Calculated properties

| Compound | Symmetry | Method | Electronic dielectric constant | Lowest zone-centre optical mode frequency [1/cm] | Highest phonon frequency at Γ with the non-analytical term correction [1/cm] | Frequency of the softest polar mode [1/cm] | Static birefringence |
|---|---|---|---|---|---|---|---|
| Sc2TiO5 (scandium titanium oxide) | Cmcm | r2SCAN meta-GGA | 4.44 | 103 | 862 | 145 | 1.55 |